Crystal, Case, Method, Remark, Result
aqueous cleavage of the Al-O bond of Al(OH)2(H2O)-OSi(OH)3 (a cluster model of a silicate of Al) by water (helped by NH3), hydrolysis in 1 M etchant with 3 extra explicit solvent waters, r²SCAN-D4/SMD//B3LYP-D4, "this method missed its lab check; the change with temperature is unreliable; the metal has fewer neighbors than in many solids, so may react far more easily than its film; the metal may hold too few waters; ωB97M-V's barriers on metals are below measured ones; forms with a further bridge, which can be much lower, were left out", log10 of the per-bond transition state theory rate in s⁻¹ at 80 °C in 1 M etchant 2.7
reaction HfHCp(NH)* → HfH(NH)* + (Cp)* on Hf/N-terminated HfN(100), -, harmonic transition-state theory on r²SCAN+rVV10//rev-vdW-DF2, the same calculation in rev-vdW-DF2 missed its lab check on barriers; the saddle has no imaginary mode on a rigid slab; a much lower path may exist; DFT didn't follow the whole path, "decadic logarithm of the forward rate coefficient in s⁻¹ at 200 °C -4.0; decadic logarithm of the forward rate coefficient in s⁻¹ at 300 °C -1.0; decadic logarithm of the forward rate coefficient in s⁻¹ at 400 °C 1.1; 300 °C reverse rate constant per site at unit coverages, log10(k/s⁻¹) 6.0"